Simulation summary

Within GGA-PBEsol, Ge<sub>4</sub>SO<sub>7</sub> (R3) (remark: doubtful) is found to have a hole mass (harmonic mean over directions) of 1.794 m_e.
InGa7Se7S (P3m1) was studied in DFT-LDA, where its hole mass (harmonic mean over directions) equals 0.231 m_e.
Within TPSS, Ag<sub>2</sub>SrSiS<sub>3</sub>Se (P1) is found to have a hole mass (harmonic mean over directions) of 0.396 m_e.
Within TASK, BI3 (P63/m) (at 6 GPa) is found to have a hole mass (harmonic mean over directions) of 0.601 m_e.
GeSi<sub>5</sub> (P-3m1) (uniaxial [0001] strain of +1%) was studied in GFN1-xTB (tight binding), where its hole mass (harmonic mean over directions) equals 0.241 m_e, its energy relative to the unstrained cell equals 0.945 meV/atom and its uniaxial stress, positive in tension equals 1.357 GPa.
BiAlO3 (R3m) was studied in DFT-LDA, where its hole mass (harmonic mean over directions) equals 1.379 m_e.
Within r2SCAN meta-GGA, KB2BiO6 (R-3) (remark: doubtful) is found to have a hole mass (harmonic mean over directions) of 4.191 m_e.
When unstrained SiC (phase not stated) is measured, the hole mass is 1 m_e (mean value). Within DFT-LDA, 8H-SiC (P63mc) (-1.6% biaxial strain in the (11-20) plane) is found to have a hole mass (harmonic mean over directions) of 0.609 m_e, an energy relative to the unstrained cell of 9.352 meV/atom and a mean in-plane stress, positive in tension of -9.334 GPa.